Crystal & System & Method & Remark & Result \\
\hline
amorphous Si₃N₄, surface groups: 4.3 NH₂/nm² + 4.3 NH/nm² & reaction N-H* + SiCl4 → N-SiCl3* + HCl, 1.16 nm² cell, gas at 10 Pa & transition-state theory on optB88-vdW//r2SCAN+rVV10 & r2SCAN+rVV10 missed its lab check on sticking probabilities; includes a surface proton's move; its edge-sharing tetrahedra may be unusually reactive; one patch of a glass that a learned potential made; the slab has a lower form & Arrhenius activation energy of the reaction from the adsorbed state (250 °C) 0.62 eV; log10 of the rate constant of the reaction from the adsorbed state in s⁻¹ (250 °C) 7.0 \\
clean Ru(0001) & reaction Ti(NMe2)4 → C8H23N4Ti* + H* (by C-H scission; Ti(NMe2)4 = tetrakis(dimethylamido)titanium) at a full inhibitor layer of bis(dimethylamino)dimethylsilane (bound by SiMe2(NMe2)2 → SiC6H17N2* + ½ H2; 1.9 per nm²), 1.57 nm² cell, gas at 10 Pa & transition-state theory on r2SCAN+rVV10 & not checked against measurements; the inhibitors move aside, over an unknown barrier; with estimated vibrations & Arrhenius activation energy of the reaction from the adsorbed state (250 °C) 1.02 eV; log10 of the prefactor of the reaction from the adsorbed state in s⁻¹ (250 °C) 8.1; log10 of the rate constant of the reaction from the adsorbed state in s⁻¹ (250 °C) -1.7; log10 of the reverse rate constant in s⁻¹ (250 °C) 8.4; log10 of the reaction probability per collision (250 °C) -14.9 \\
clean W(110) & reaction [C5H4N]* + Mo(NtBu)2(NMe2)2 → NMe2* + [C5H4N]Mo(NtBu)2(NMe2)* (Mo(NtBu)2(NMe2)2 = bis(tert-butylimido)bis(dimethylamido)molybdenum) at a full inhibitor layer of pyridine (bound by pyridine → C5H4N* + ½ H2; 4.7 per nm²), less one molecule per cell,, 1.48 nm² cell, gas at 10 Pa & transition-state theory on optB88-vdW//r2SCAN+rVV10 & not checked against measurements; with estimated vibrations & Arrhenius activation energy of the reaction from the adsorbed state (250 °C) 3.16 eV; log10 of the rate constant of the reaction from the adsorbed state in s⁻¹ (250 °C) -21.1; log10 of the reverse rate constant in s⁻¹ (250 °C) 3.4; log10 of the forward rate per site in s⁻¹, ignoring the reverse reaction (250 °C) -25.9 \\
amorphous SiO₂ with 4.1 OH/nm² & reaction O-H* + Ru(tmm)(CO)3 → O-Ru(CO)3(tmm·H)* (Ru(tmm)(CO)3 = tricarbonyl(trimethylenemethane)ruthenium) at a full inhibitor layer of trimethoxy(phenyl)silane (bound by SiPh(OMe)3 + H* → SiC8H11O2* + CH4O; 2.1 per nm²), less one molecule per cell,, 1.45 nm² cell, gas at 10 Pa & transition-state theory on HSE06-D3(BJ)//r2SCAN+rVV10 & not checked against measurements; from a constrained structure, not a true saddle; one patch of a glass that a learned potential made; the reference layer relaxed to a lower form; the slab has a lower form; with estimated vibrations & Arrhenius activation energy of the reaction from the adsorbed state (250 °C) 1.62 eV; log10 of the rate constant of the reaction from the adsorbed state in s⁻¹ (250 °C) -3.7; log10 of the reverse rate constant in s⁻¹ (250 °C) -0.1; log10 of the forward rate per site in s⁻¹, ignoring the reverse reaction (250 °C) -10.1 \\
clean Cu(111) & reaction PhCOOH → C7H5O2* + H* (by O-H scission; PhCOOH = benzoic acid), 0.88 nm² cell, gas at 10 Pa & transition-state theory on rev-vdW-DF2//r2SCAN+rVV10 & this method missed its lab check on sticking probabilities & Arrhenius activation energy of the reaction from the adsorbed state (250 °C) 0.60 eV; log10 of the rate constant of the reaction from the adsorbed state in s⁻¹ (250 °C) 6.8; log10 of the reverse rate constant in s⁻¹ (250 °C) 5.0; log10 of the reaction probability per collision (250 °C) -4.6 \\
amorphous HfO₂ with 6.7 OH/nm² & reaction O-H* + APTES → O-Si(OEt)2(C3H8N)* + EtOH (APTES = (3-aminopropyl)triethoxysilane), 1.19 nm² cell, gas at 10 Pa & transition-state theory on HSE06-D3(BJ)//r2SCAN+rVV10 & r2SCAN+rVV10 missed its lab check on sticking probabilities; one patch of a glass that a learned potential made; with estimated vibrations & Arrhenius activation energy of the reaction from the adsorbed state (250 °C) 0.93 eV; log10 of the rate constant of the reaction from the adsorbed state in s⁻¹ (250 °C) 2.8; log10 of the reverse rate constant in s⁻¹ (250 °C) 0.9; log10 of the reaction probability per collision (250 °C) 0.0 \\
clean TiN(100) & reaction [C5H7O2]* + Ru(PhEt)(Et-chd) → [C5H7O2]Ru(PhEt)* + Et-chd (Ru(PhEt)(Et-chd) = (1-ethyl-1,4-cyclohexadiene)(ethylbenzene)ruthenium) at a full inhibitor layer of acetylacetone (enol) (bound by Hacac → C5H7O2* + ½ H2; 3.4 per nm²), less one molecule per cell,, 1.78 nm² cell, gas at 10 Pa & transition-state theory on rev-vdW-DF2//r2SCAN+rVV10 & not checked against measurements; a higher saddle may lie on the way; from a constrained structure, not a true saddle; its electronic state is in doubt; with estimated vibrations & Arrhenius activation energy of the reaction from the adsorbed state (250 °C) 2.42 eV; log10 of the rate constant of the reaction from the adsorbed state in s⁻¹ (250 °C) -9.4 \\
amorphous Al₂O₃ with 7.2 OH/nm² & reaction O-H* + Mo(PhEt)2 → O-Mo(PhEt)(PhEt·H)* (Mo(PhEt)2 = bis(ethylbenzene)molybdenum) at a full inhibitor layer of (dimethylamino)trimethylsilane (bound by SiMe3(NMe2) + H* → SiC3H9* + C2H7N; 2.7 per nm²), 1.11 nm² cell, gas at 10 Pa & transition-state theory on rev-vdW-DF2//r2SCAN+rVV10 & not checked against measurements; a spectator ligand has slipped on or left its metal; crowded by its periodic images; one patch of a glass that a learned potential made; the slab has a lower form; with estimated vibrations & Arrhenius activation energy of the reaction from the adsorbed state (250 °C) 4.19 eV; log10 of the rate constant of the reaction from the adsorbed state in s⁻¹ (250 °C) -28.1; log10 of the forward rate per site in s⁻¹, ignoring the reverse reaction (250 °C) -36.2 \\
clean Mo(110) & reaction C6H13* + H2 → C6H14 + H* at a full inhibitor layer of hexanethiol (bound by HexSH → C6H13* + S* + ½ H2; 2.6 per nm²), 1.54 nm² cell, gas at 10 Pa & transition-state theory on optB88-vdW//r2SCAN+rVV10 & r2SCAN+rVV10 missed its lab check on layers' densities and losses & Arrhenius activation energy of the reaction from the adsorbed state (250 °C) 0.27 eV; log10 of the rate constant of the reaction from the adsorbed state in s⁻¹ (250 °C) 7.5; log10 of the reverse rate constant in s⁻¹ (250 °C) 2.8; Arrhenius activation energy of desorption of the gaseous product (250 °C) 0.75 eV; log10 of the rate constant of desorption of the gaseous product in s⁻¹ (250 °C) 9.0; log10 of the reaction probability per collision (250 °C) -4.6 \\
amorphous TiO2 with 4.1 OH per nm² & reaction OH* + aniline → NHPh* + H2O, 1.46 nm² cell, gas at 10 Pa & transition-state theory on optB88-vdW//r2SCAN+rVV10 & r2SCAN+rVV10 missed its lab check on sticking probabilities; one patch of a glass that a learned potential made & Arrhenius activation energy of the reaction from the adsorbed state (250 °C) 0.98 eV; log10 of the rate constant of the reaction from the adsorbed state in s⁻¹ (250 °C) 3.1; log10 of the reverse rate constant in s⁻¹ (250 °C) 7.5; log10 of the reaction probability per collision (250 °C) -3.0 \\